Simulation summary

Crystal, System, Theory, Remark, O 1s XPS binding energy shift (initial-state approximation) referenced to the mean of all O sites in the defect-free film [eV], "O 1s binding energy shift in the initial-state approximation, relative to the same atom without the defect [eV]"
amorphous form of InGaZnO4, "O atom (bonded to 1 In, 1 Ga and 1 Zn; to 1 In, 2 Ga and 1 Zn without the defect; 3.60 Å from the defect) at interstitial H (charge -1; as a hydroxyl; nearest metals Ga at 2.5 Å, In at 2.7 Å, In at 2.9 Å, In at 2.9 Å and Zn at 3.0 Å)", r2SCAN, "not checked against measurements; a learned potential made the glass; it may ionize in a larger cell; metals trap two of the electrons, and in HSE06 such forms are almost never as stable as charge +1; includes a lasting rearrangement of the glass; without the cell's charged background, about 0.2 eV higher per unit of positive charge; with the core hole its sign may differ", -0.27, -0.07